Calculated properties

A Pt_{Ga} center in InGaZnO4 in P2/m (no cation disorder, net spin moment per supercell 1 μB in charge state 0 and 0 μB in charge state -1) was studied in HISS (remark: this method missed its lab check), where its transition level above valence band (0/-1) equals 2.92 eV and its transition level below conduction band (0/-1) equals 1.12 eV.

Within r2SCAN+rVV10, an adsorbed platinum atom on freestanding single-layer arsenene (β phase) (remark: depends on the cell's size; the same atoms are lower as another defect; such values missed their lab check) is found to have a transition level above valence band (+1/0) of -0.24 eV, a transition level below conduction band (+1/0) of 2.16 eV and a transition level relative to the vacuum level (+1/0) of -5.91 eV.

Within DD-RSH-CAM, a Sr_{Ga} center in cubic GaAs (remark: spin-orbit coupling matters here, and is left out; a lower state may be missing; this method missed its lab check) is found to have a transition level above valence band (0/-1) of 0.59 eV and a transition level below conduction band (0/-1) of 0.98 eV.

Within HSE06, P on Si's site in beta-Si3N4 in P63/m (net spin 0 μB at charge +1 and 1 μB at charge 0) (remark: one charge is never the lowest (negative U)) is found to have a transition level above valence band (+1/0) of 4.73 eV and a transition level below conduction band (+1/0) of 1.04 eV.

A Zn_{W} center in 2H-WS2 was studied in G₀W₀@r2SCAN + r2SCAN+rVV10 relaxation energies (remark: a lower state may be missing; a doubtful quasiparticle; not converged with the cell's size; not checked against measurements), where its transition level above valence band (-1/-2) equals 1.15 eV.

Within DD-RSH-CAM, a Mn_{Mo} center in 2H-MoS2 in P6_3/mmc (remark: less sure for a partly filled d or f shell; this method missed its lab check) is found to have a transition level above valence band (-1/-2) of 1.14 eV and a transition level below conduction band (-1/-2) of 0.32 eV.

Within DD-RSH-CAM, an Au_{i} center in cubic Y2O3 (remark: a lower state may be missing; spin-orbit coupling matters here, and is left out; the carriers may be the host's own; less sure for a partly filled d or f shell; an unsure finite-size correction; a charge may not be stable; the host's gap may be too wide; this method missed its lab check) is found to have a transition level above valence band (+5/+4) of 0.87 eV and a transition level below conduction band (+5/+4) of 6.21 eV.

A Mg_{i} center in anatase TiO2 was studied in HSE06 + a hydrogenic model with r2SCAN's band mass (remark: a lower state may be missing; the host's gap is unsure; this method missed its lab check), where its transition level above valence band (+2/+1) equals 3.67 eV, its transition level below conduction band (+2/+1) equals 0.02 eV, its transition level above valence band (+1/0) equals 3.68 eV and its transition level below conduction band (+1/0) equals 0.00 eV.

Within HSE06, S on O's site in monoclinic HfO2 in P21/c (on the 4e site with 3 Hf + 1 O neighbours at a mean 2.19 Å) (remark: the host's gap may be too narrow) is found to have a transition level above valence band (+4/+2) of 1.50 eV, a transition level below conduction band (+4/+2) of 4.18 eV, a transition level above valence band (+2/0) of 2.01 eV and a transition level below conduction band (+2/0) of 3.67 eV.

Within DD-RSH-CAM, a Cr_{Zn} center in wurtzite ZnO (remark: less sure for a partly filled d or f shell; the host's gap may be too wide; this method missed its lab check) is found to have a transition level above valence band (+2/+1) of 1.86 eV and a transition level below conduction band (+2/+1) of 2.08 eV.

A Mo_{i} center in zinc-blende AlP was studied in DD-RSH-CAM (remark: a lower state may be missing; less sure for a partly filled d or f shell; this method missed its lab check), where its transition level above valence band (+2/+1) equals 0.75 eV, its transition level below conduction band (+2/+1) equals 1.74 eV, its transition level above valence band (+1/0) equals 1.38 eV and its transition level below conduction band (+1/0) equals 1.11 eV.

Ca interstitial in a-Si3N4 (ensemble mean over amorphous models, lowest-energy site in each) was studied in PBEsol on r2SCAN geometries (remark: not checked against measurements; a learned potential made the glass; the guest binds to a flaw of the glass in some cells; a charge between them is left out, as it didn't stay on the guest), where its transition level above valence band (+2/0) equals 1.23 eV.

Within r2SCAN+rVV10, 2H-MoTe2 (monolayer, free-standing), defect: CH_Te (remark: a carrier spreads over the cell; the carrier is lower when delocalised; such values missed their lab check) is found to have a transition level above valence band (+1/0) of -0.59 eV, a transition level below conduction band (+1/0) of 1.76 eV and a transition level relative to the vacuum level (+1/0) of -5.66 eV.

intralayer B interstitial in free-standing monolayer 2H-MoSe2 was studied in r2SCAN+rVV10 + spin-orbit coupling (remark: such values missed their lab check), where its transition level above valence band (+1/0) equals 0.44 eV, its transition level below conduction band (+1/0) equals 1.02 eV, its transition level relative to the vacuum level (+1/0) equals -5.04 eV, its transition level above valence band (0/-1) equals 1.06 eV, its transition level below conduction band (0/-1) equals 0.41 eV and its transition level relative to the vacuum level (0/-1) equals -4.42 eV.

Co on B's site in h-BN in P63/mmc was studied in HSE06 (remark: less sure for a partly filled d or f shell; the host's gap may be too narrow; this method missed its lab check), where its transition level above valence band (+1/0) equals 1.12 eV, its transition level below conduction band (+1/0) equals 4.39 eV, its transition level above valence band (0/-1) equals 2.62 eV and its transition level below conduction band (0/-1) equals 2.89 eV.

Within dielectric-dependent range-separated hybrid r2SCAN, titanium adatom on free-standing single-layer 1T-PtS2 (remark: depends on the cell's size; the same atoms are lower as another defect; such values missed their lab check) is found to have a transition level above valence band (0/-1) of 2.81 eV, a transition level below conduction band (0/-1) of 0.35 eV and a transition level relative to the vacuum level (0/-1) of -4.46 eV.